Task: estimate the HSE06 on r2SCAN geometries result for an In atom (bonded to 6 O; 3.64 Å from the defect) at an O vacancy (charge 0; the missing O was bonded to 3 In and 1 Ga; nearest metals In at 2.0 Å, Ga at 2.0 Å, In at 2.2 Å, In at 2.5 Å and Zn at 3.5 Å) in low-density amorphous InGaZnO4 (4.75 g/cm³) (remark: such values missed their lab check, which had only other elements; a learned potential made the glass).
Answer: C_Q(¹¹⁵In) 268 MHz